1. Ni2VO4F (space group No. 14): r²SCAN+U maximum atomic magnetic moment μ_max 1.70 Bohr magnetons, magnetization 0.00 T, energetic preference for ferromagnetism over the lowest-lying alternative ordering -9.1 meV per magnetic atom
2. HfTaCo4 (space group No. 216): r2SCAN maximum atomic magnetic moment μ_max 1.40 Bohr magnetons, magnetization 0.71 T, magnitude of the spin polarization at the Fermi level 43 %, energetic preference for ferromagnetism over the lowest-lying alternative ordering 26 meV per magnetic atom
3. FeNi2Pt (space group No. 131): r2SCAN maximum atomic magnetic moment μ_max 3.28 Bohr magnetons, magnetization 1.22 T, magnitude of the spin polarization at the Fermi level 66 %, energetic preference for ferromagnetism over the lowest-lying alternative ordering 62 meV per magnetic atom
4. K3Fe2O4 (space group No. 43): r²SCAN+U maximum atomic magnetic moment μ_max 3.69 Bohr magnetons, magnetization 0.08 T, energetic preference for ferromagnetism over the lowest-lying alternative ordering -138 meV per magnetic atom
5. Ta4MoSe10 (space group P-3m1): r²SCAN+rVV10 (remark: the magnetic order is undecided) maximum atomic magnetic moment μ_max 0.39 Bohr magnetons, magnetization 0.06 T, magnitude of the spin polarization at the Fermi level 13 %, energetic preference for ferromagnetism over the lowest-lying alternative ordering -10 meV per magnetic atom
6. Mn6Ti5Ge7O30 (space group P-1): r²SCAN+U maximum atomic magnetic moment μ_max 4.20 Bohr magnetons, magnetization 0.00 T, energetic preference for ferromagnetism over the lowest-lying alternative ordering -3 meV per magnetic atom
7. Fe2VAl (space group No. 119): r2SCAN maximum atomic magnetic moment μ_max 2.71 Bohr magnetons, magnetization 0.73 T, magnitude of the spin polarization at the Fermi level 30 %
8. MgCrV(PO4)2F2 (space group No. 2): r²SCAN+U maximum atomic magnetic moment μ_max 2.45 Bohr magnetons, magnetization 0.00 T, energetic preference for ferromagnetism over the lowest-lying alternative ordering -1 meV per magnetic atom
9. Fe3Cu2Au3 (space group No. 123): r2SCAN (remark: the magnetic order is undecided) maximum atomic magnetic moment μ_max 3.11 Bohr magnetons, magnetization 0.00 T, magnitude of the spin polarization at the Fermi level 0.00 %, energetic preference for ferromagnetism over the lowest-lying alternative ordering -3 meV per magnetic atom
10. La2Cu2O5 (space group Pnma): r²SCAN+U (remark: the magnetic order is undecided) maximum atomic magnetic moment μ_max 0.62 Bohr magnetons, magnetization 0.00 T, energetic preference for ferromagnetism over the lowest-lying alternative ordering -83 meV per magnetic atom
11. LiVS2 (space group P31m): r2SCAN (remark: the magnetic order is undecided) maximum atomic magnetic moment μ_max 1.75 Bohr magnetons, magnetization 0.37 T, energetic preference for ferromagnetism over the lowest-lying alternative ordering 0.0 meV per magnetic atom
12. Sc6CrS8 (space group I4/mmm): r²SCAN+rVV10 (remark: the magnetic order is undecided) maximum atomic magnetic moment μ_max 3.34 Bohr magnetons, magnetization 0.16 T, magnitude of the spin polarization at the Fermi level 1 %, energetic preference for ferromagnetism over the lowest-lying alternative ordering -1 meV per magnetic atom
13. Cs4KNiO4 (space group No. 61): r²SCAN+U (remark: the magnetic order is undecided) maximum atomic magnetic moment μ_max 1.85 Bohr magnetons, magnetization 0.00 T, energetic preference for ferromagnetism over the lowest-lying alternative ordering 0.0 meV per magnetic atom
14. Cu3Mn3S8 (space group No. 166): r2SCAN maximum atomic magnetic moment μ_max 3.21 Bohr magnetons, magnetization 0.40 T, magnitude of the spin polarization at the Fermi level 64 %, energetic preference for ferromagnetism over the lowest-lying alternative ordering 38 meV per magnetic atom
15. Ni2GaO4 (space group No. 74): r2SCAN (remark: the magnetic order is undecided) maximum atomic magnetic moment μ_max 1.67 Bohr magnetons, magnetization 0.17 T, magnitude of the spin polarization at the Fermi level 99 %, energetic preference for ferromagnetism over the lowest-lying alternative ordering -7 meV per magnetic atom
16. TiTaO4 (space group No. 13): r2SCAN (remark: the magnetic order is undecided) maximum atomic magnetic moment μ_max 0.67 Bohr magnetons, magnetization 0.17 T, magnitude of the spin polarization at the Fermi level 100 %, energetic preference for ferromagnetism over the lowest-lying alternative ordering 1.5 meV per magnetic atom